[DFT (r2SCAN)] TiZrSi4 (space group Amm2), superlattice with a 1 + 1 repeat: mass per unit volume = 4.492 g/cm^3, mean nearest-neighbour (NN) spacing = 2.530 angstrom, lattice parameter a = 3.613 angstrom, unit-cell parameter b = 3.605 angstrom, unit-cell edge length c = 14.27 angstrom, Ti–neighbour distance averaged over the 10 closest atoms = 2.678 angstrom
[DFT (r2SCAN)] Al2ZnV (space group I-4m2): mass per unit volume = 4.990 g/cm^3, mean nearest-neighbour (NN) spacing = 2.592 angstrom, lattice parameter a = 3.666 angstrom, unit-cell edge length c = 8.434 angstrom, Al–neighbour distance averaged over the 12 closest atoms = 2.726 angstrom
[DFT (r2SCAN)] BiAl6SbTe4 (space group P4/nmm), superlattice with a 2 + 2 repeat: mass per unit volume = 5.599 g/cm^3, mean nearest-neighbour (NN) spacing = 2.884 angstrom, lattice parameter a = 4.111 angstrom, unit-cell edge length c = 35.20 angstrom, Bi–neighbour distance averaged over the 6 closest atoms = 2.913 angstrom, Sb–neighbour distance averaged over the 6 closest atoms = 2.877 angstrom
[hybrid DFT (HSE06)] NaCuClI (space group P3m1): mass per unit volume = 3.491 g/cm^3, mean nearest-neighbour (NN) spacing = 2.519 angstrom, lattice parameter a = 4.409 angstrom, unit-cell edge length c = 7.033 angstrom, Cl–neighbour distance averaged over the 4 closest atoms = 2.575 angstrom
[DFT (r2SCAN)] Ag2Ca2SrBa (space group Amm2), superlattice with a 1 + 1 repeat: mass per unit volume = 4.044 g/cm^3, mean nearest-neighbour (NN) spacing = 3.224 angstrom, lattice parameter a = 5.927 angstrom, unit-cell parameter b = 3.901 angstrom, unit-cell edge length c = 18.50 angstrom, Sr–neighbour distance averaged over the 14 closest atoms = 3.818 angstrom
[DFT (r2SCAN)] BaSrCaSnO (space group Pmmm), 1 + 1 superlattice: mass per unit volume = 4.784 g/cm^3, mean nearest-neighbour (NN) spacing = 2.775 angstrom, lattice parameter a = 4.985 angstrom, unit-cell parameter b = 5.237 angstrom, Sr–neighbour distance averaged over the 2 closest atoms = 2.619 angstrom, Ca–neighbour distance averaged over the 2 closest atoms = 2.493 angstrom
[DFT (r2SCAN)] TiTa (space group P4/nmm), superlattice with a 4 + 4 repeat: mass per unit volume = 10.78 g/cm^3, mean nearest-neighbour (NN) spacing = 2.826 angstrom, lattice parameter a = 3.338 angstrom, unit-cell edge length c = 12.65 angstrom, Ta–neighbour distance averaged over the 8 closest atoms = 2.863 angstrom, Ti–neighbour distance averaged over the 8 closest atoms = 2.821 angstrom
[DFT (r2SCAN)] CrW4 (space group R-3m): mass per unit volume = 17.27 g/cm^3, mean nearest-neighbour (NN) spacing = 2.685 angstrom, lattice parameter a = 4.411 angstrom, unit-cell edge length c = 13.48 angstrom, W–neighbour distance averaged over the 8 closest atoms = 2.701 angstrom
[DFT-PBEsol] BiK2SbS2Te2 (space group Pm), superlattice with a 1 + 1 repeat: mass per unit volume = 4.970 g/cm^3, mean nearest-neighbour (NN) spacing = 2.932 angstrom, lattice parameter a = 7.413 angstrom, unit-cell parameter b = 4.270 angstrom, unit-cell edge length c = 8.089 angstrom, interaxial angle β in the conventional cell = 108.1 deg
[DFT (r2SCAN)] VNbC2 (space group Pmmn), superlattice with a 4 + 4 repeat: mass per unit volume = 6.869 g/cm^3, mean nearest-neighbour (NN) spacing = 2.128 angstrom, lattice parameter a = 3.055 angstrom, unit-cell parameter b = 4.361 angstrom, unit-cell edge length c = 12.19 angstrom, Nb–neighbour distance averaged over the 6 closest atoms = 2.205 angstrom
[DFT-PBEsol] Ga2Co3Fe (space group Cmmm): mass per unit volume = 8.987 g/cm^3, mean nearest-neighbour (NN) spacing = 2.437 angstrom, lattice parameter a = 3.983 angstrom, unit-cell parameter b = 11.95 angstrom, unit-cell edge length c = 2.889 angstrom, Fe–neighbour distance averaged over the 14 closest atoms = 2.611 angstrom
[DFT (r2SCAN)] Cu2MoTaTi2 (space group P21/m), superlattice with a 2 + 2 repeat: mass per unit volume = 9.235 g/cm^3, mean nearest-neighbour (NN) spacing = 2.632 angstrom, lattice parameter a = 6.389 angstrom, unit-cell parameter b = 3.168 angstrom, unit-cell edge length c = 8.881 angstrom, interaxial angle β in the conventional cell = 91.31 deg